With HSE06, we obtain for the H–vacancy complex (Hᵢ–Va_O) in ZrSiO₄ (space group No. 141) (charge 0, spin 1/2, about Cs symmetry, nucleus: Si with 4 O at 1.63 Å, 3.62 Å from the atom with the most spin) (remark: this charge is never the stable one; the isotropic part lacks core polarization) a ²⁹Si principal hyperfine coupling constant (smallest in magnitude) of -32.7 MHz, a ²⁹Si A-tensor principal component of second-largest magnitude of -32.8 MHz and a largest-magnitude principal component of A(²⁹Si) of -35.2 MHz.
Calculations on an O atom (bonded to 2 Ga and 1 Zn; 2.78 Å from the defect) at an O vacancy holding two H (charge +2; as one H on metal and a hydroxyl; the missing O was bonded to 2 Ga and 1 Zn; nearest metals Zn at 1.7 Å, Ga at 1.8 Å, Ga at 3.1 Å, Ga at 3.3 Å and Ga at 3.3 Å) in non-crystalline Ga-Zn oxide of metal composition Ga:Zn = 2:1 with r2SCAN (remark: not checked against measurements; a learned potential made the glass; includes a lasting rearrangement of the glass; without the cell's charged background, about 0.2 eV higher per unit of positive charge; with the core hole its sign may differ) yield an initial-state chemical shift of the O 1s binding energy from its mean in the defect-free film of -0.04 eV and an O 1s binding energy shift in the initial-state approximation, relative to the same atom without the defect of 0.17 eV.
With r2SCAN, we obtain for vanadium (V, which isn't a vacancy) on Mg's site in MgO (space group Fm-3m) (in its lowest form at each charge) (remark: not checked against measurements) a (2+/+) CTL above the VBM of 1.36 eV, a ∂(ε(+2/+1) − E_VBM)/∂P of -10 meV/GPa and a pressure derivative of the (+2/+1) level depth below the conduction-band minimum of 71 meV/GPa.
Calculations on a surface Hf atom (bonded to 6 O, and to O of the adsorbate; 1.2 Å below the adsorbate-free surface's top heavy atom) beside intact adsorbed RuO4 on bare m-HfO₂(001) surface (at a coverage of 0.95/nm²) with r2SCAN ΔSCF on r2SCAN+rVV10 geometries (remark: its lab check passed, but had no case like this; the surface is metastable, as it has a lower form; a bond of the surface opens; less sure for a transition metal in a compound) yield a Hf 4f7/2 core-level shift with respect to the substrate line of -0.13 eV, a Hf 4f7/2 XPS shift due to initial-state effects, measured from the substrate's own peak of -0.23 eV and a final-state component of the Hf 4f7/2 CLS (referenced to the substrate line) of 0.10 eV.
Calculations on Mo on Ti's site in tetragonal SrTiO3 (space group I4/mcm) (net spin 1 μB at charge +1 and 2 μB at charge 0) with r2SCAN (remark: depends on the cell's size; may include a distortion of the host itself) yield a mass-weighted structural difference ΔQ = (Σ mi ΔR_i²)^½ between charge states +1 and 0 of 1.81 amu^½ Å and a peak atomic displacement for the +1/0 charge-state pair of 0.10 Å.
With rev-vdW-DF2, we obtain for the band of the Si-O stretch of O bonded to Ru and Si (the higher in wavenumber of 2 such; one mode per cell) at the reacting site after the step O-H* + O-Ru(C5H5)* → (O)2Ru* + CpH (earlier: RuCp2 binds at O-H and loses Cp as CpH) on a-SiO₂ with 4.1 surface OH sites per nm² (cell area 1.5 nm²) (remark: not checked against measurements; one small patch, and a learned potential made the glass; the product may have lower forms) a surface-normal component of the infrared intensity per cell of 150 km/mol.
With rev-vdW-DF2, we obtain for CH₃CH(a) → CH₃C(a) + H(a) on Ti₅Si₃(0001)-Si/Ti (remark: not checked against measurements; the program warned about an electronic state) a reaction energy at infinite separation of the adsorbed species of -1.05 eV.
Calculations on the gas-phase ligand exchange Pt(acac)2 + AlI3 → Pt(acac)I + Al(acac)I2 (acac: acetylacetonate) with ωB97X-D3(BJ) yield a molar reaction entropy ΔrS at T = 298 K and p = 1 bar of 43.5 J/(mol K) and a change in zero-point energy on reaction of -5.6 kJ mol⁻¹.
Calculations on the F–Ge complex (Fᵢ–Ge_Ga) in hexagonal GaN (charge 0, Cs symmetry, local vibrational mode: the highest of 8 found about its light atoms, mostly of atoms other than the defect's F) with RPBE at r2SCAN's lattice (remark: further local modes may be missing) yield a harm. freq. of 798 1/cm.
With optB88-vdW//rev-vdW-DF2, we obtain for the reaction Al(CH₃)₃Cl* + TiCl₃* → Al(CH₃)₂Cl* + Ti(CH₃)Cl₃* on the Al-terminated Al₃Ti(110) surface (remark: this method puts whole depositions too far uphill; an adsorbate has partly split) a reaction energy at infinite separation of the adsorbed species of -0.56 eV.
With PBEsol ΔSCF on r2SCAN+rVV10 geometries, we obtain for a Cl atom (bonded to W, and to Ni of the surface; one of 2 alike) of intact adsorbed WCl5 on bare NiSi(010), in the setting Pnma, whose b is the shortest axis (coverage 0.89 per nm²) (remark: not checked against measurements; the thin slab distorts; the surface is metastable, as it has a lower form; at best metastable, as a reacted form is lower) a Cl 2p3/2 binding energy shift relative to Cl bonded to H in gas-phase HCl (work function of the adsorbate-free surface added) of -4.33 eV.
Calculations on a Ga atom (neighbours O at 1.85, 1.92, 1.92, 1.97 and 2.22 Å; nearest metal Ga at 2.95 Å; 3.56 Å from the defect) at an O vacancy (charge +2; the missing O was bonded to 3 Ga; nearest metals Ga at 1.6 Å, Ga at 2.1 Å, Ga at 2.2 Å, Ga at 3.1 Å and Ga at 3.3 Å) in a-Ga₂O₃ with LAK on r2SCAN geometries (remark: such values missed their lab check; a learned potential made the glass; includes a lasting rearrangement of the glass) yield a gallium-71 quadrupolar coupling C_Q of 27.2 MHz and an electric-field-gradient (EFG) asymmetry η of 0.10.